Task: estimate the r2SCAN result for Sm3Ru (Pnma).
Answer: ρ × λ (worst axis) 39.6 ×10⁻¹⁶ Ω m²

Q: What does r2SCAN give for CoCrP₂ (P2₁/m)?
A: The ρ × λ (worst axis) is 34.2 ×10⁻¹⁶ Ω m².

Q: What does r2SCAN give for Cu4Au4In (I4/m)?
A: The ρ × λ (worst axis) is 16.1 ×10⁻¹⁶ Ω m².

Task: estimate the r2SCAN+U+rVV10 result for BaAgCu2Cl6 (P-1).
Answer: ρ × λ (worst axis) 380 ×10⁻¹⁶ Ω m² and spin polarization P of the electric current -100 %

Q: What does r2SCAN+rVV10 give for Y3SbSe2 (P-3m1)?
A: The ρ × λ (worst axis) is 24.7 ×10⁻¹⁶ Ω m².

Q: What does r2SCAN give for Cr₂Ni₉Zn (P4/mmm)?
A: The ρ × λ (worst axis) is 16.9 ×10⁻¹⁶ Ω m² and the spin polarization P of the electric current is 18 %.

Q: What does r2SCAN give for Ni₃SbSn₅ (P2/m)?
A: The ρ × λ (worst axis) is 27.1 ×10⁻¹⁶ Ω m².

Q: What does r2SCAN give for Ge₄La₃Mg₄ (Immm)?
A: The ρ × λ (worst axis) is 39.1 ×10⁻¹⁶ Ω m².

Task: estimate the r2SCAN result for Gd2AuGe (Amm2).
Answer: ρ × λ (worst axis) 38.7 ×10⁻¹⁶ Ω m² and spin polarization P of the electric current 32 %

Task: estimate the r2SCAN result for CoNbSi (P4/nmm).
Answer: ρ × λ (worst axis) 26.4 ×10⁻¹⁶ Ω m²

Q: What does r2SCAN+rVV10 give for As₂SbTeY₄ (P2/m)?
A: The ρ × λ (worst axis) is 30.5 ×10⁻¹⁶ Ω m².

Q: What does r2SCAN give for C₂LaMnNi (I4̄m2)?
A: The ρ × λ (worst axis) is 16.4 ×10⁻¹⁶ Ω m².

Task: estimate the r2SCAN result for MgPdZn2 (I4/mmm).
Answer: ρ × λ (worst axis) 17.5 ×10⁻¹⁶ Ω m²

Task: estimate the r2SCAN result for CaPt3Si2 (C2/m).
Answer: ρ × λ (worst axis) 37.7 ×10⁻¹⁶ Ω m²

Task: estimate the r2SCAN result for CaRh₂Zn₃ (P6/mmm).
Answer: ρ × λ (worst axis) 28.1 ×10⁻¹⁶ Ω m²

Q: What does r2SCAN give for MoNb₃W (C2/m)?
A: The ρ × λ (worst axis) is 8.90 ×10⁻¹⁶ Ω m².